First-principles data

compound	symmetry	system	method	substitution energy [eV]
Cu4TeSe5	Pmmn	S substituting for Se (next to 4 Cu), 1 in 20	r2SCAN	-0.20
Hf4SiP	P4/mcc, no. 124	vanadium-on-hafnium substitution, substituted fraction x = 1/16	HSE06	1.28